- AlPtY2 (space group Amm2), at the lattice parameters of La2PtAl: HSE average DOS within approximately ±0.2 eV of the Fermi level 0.757 states/eV per atom, mean Fermi velocity ⟨vF⟩ 3.927 10⁵ m/s
- La4Sc (space group R-3m), at 0.5 GPa: HSE average DOS within approximately ±0.2 eV of the Fermi level 1.118 states/eV per atom
- RhZr2Mg (space group P4mm), pressurized to 6 GPa: r²SCAN average DOS within approximately ±0.2 eV of the Fermi level 0.435 states/eV per atom, mean Fermi velocity ⟨vF⟩ 4.402 10⁵ m/s
- Y3MgO (space group Pm-3m): GGA-PBEsol average DOS within approximately ±0.2 eV of the Fermi level 0.627 states/eV per atom
- MoTaSi2P2 (space group P4mm): r²SCAN average DOS within approximately ±0.2 eV of the Fermi level 0.305 states/eV per atom, direction-averaged Drude plasma frequency 3.306 eV, Drude plasma frequency for light polarized in the basal plane 3.555 eV, ħω_p,c 2.741 eV, direction-averaged ρλ 21.39 10⁻¹⁶ Ω m², basal-plane resistivity scaling figure of merit (ρ0λ) 18.55 10⁻¹⁶ Ω m²
- AlPdTi (space group P63/mmc), -1% (0001) biaxial strain: OFR2 average DOS within approximately ±0.2 eV of the Fermi level 0.750 states/eV per atom, E_strain 2.503 meV per atom, ⟨σ∥⟩ (tension positive) -2.687 GPa
- HfCuNi3Zn (space group R3m): HSE03+SOC average DOS within approximately ±0.2 eV of the Fermi level 0.488 states/eV per atom
- ZnTi (space group P4/mmm): OFR2 average DOS within approximately ±0.2 eV of the Fermi level 1.027 states/eV per atom, mean Fermi velocity ⟨vF⟩ 3.093 10⁵ m/s
- Pt2Co3Al (space group P2/m), at the lattice parameters of FeCo3Pt2: TASK average DOS within approximately ±0.2 eV of the Fermi level 0.995 states/eV per atom, spin polarization ratio near the Fermi energy -72.87 %, largest local magnetic moment (spin contribution) 1.863 μB
- Cd2InN (space group P63/mmc): HSE12s average DOS within approximately ±0.2 eV of the Fermi level 0.342 states/eV per atom
- LaAuGa6 (space group P4/mmm), -2% biaxial strain in the (100) plane: HSE average DOS within approximately ±0.2 eV of the Fermi level 0.187 states/eV per atom, ⟨σ∥⟩ (tension positive) -3.107 GPa
- Hf2S3Te (space group P3m1): rev-vdW-DF2 average DOS within approximately ±0.2 eV of the Fermi level 0.231 states/eV per atom
- FeMn3Hf2 (space group R-3m): HSE average DOS within approximately ±0.2 eV of the Fermi level 0.305 states/eV per atom, spin polarization ratio near the Fermi energy 54.76 %, largest local magnetic moment (spin contribution) 3.819 μB
- PtCo5 (space group Cmmm): r²SCAN average DOS within approximately ±0.2 eV of the Fermi level 0.702 states/eV per atom, spin polarization ratio near the Fermi energy -65.64 %, largest local magnetic moment (spin contribution) 2.060 μB
- PtPdF6 (space group R-3): rev-vdW-DF2 average DOS within approximately ±0.2 eV of the Fermi level 1.227 states/eV per atom
- Al2Ag2Mg (space group C2/m): HSE average DOS within approximately ±0.2 eV of the Fermi level 0.207 states/eV per atom